| formula | system | functional | remark | NQCC C_Q for ¹⁷O [MHz] | quadrupolar asymmetry |
|---|---|---|---|---|---|
| non-crystalline Ga-Zn oxide of metal composition Ga:Zn = 5:1 | O atom (bonded to 2 Ga and 1 Zn; 2.55 Å from the defect) at interstitial H (charge +1; as a hydroxyl; nearest metals Ga at 2.5 Å, Ga at 2.5 Å, Ga at 2.8 Å, Zn at 3.1 Å and Zn at 3.3 Å) | r2SCAN | such values missed their lab check; a learned potential made the glass | 5.56 | 0.10 |